Calculated properties

Task: estimate the DFT-r2SCAN result for GaZnNiSr (space group R3m) (remark: metallic, and in good metals electrons carry most of the heat).
Answer: bulk-to-shear modulus ratio 2.20, longitudinal sound velocity 4.22 km s⁻¹, sound velocity vT (shear mode) 2.24 km s⁻¹, average elastic wave velocity vm 2.51 km s⁻¹, ΘD 271 K and κL,min 0.64 W/(m·K)

Q: What does r2SCAN+rVV10 give for La6AlTe5 (space group C2/m)?
A: The maximum ρλ over the transport axes is 27.3 ×10⁻¹⁶ Ω m².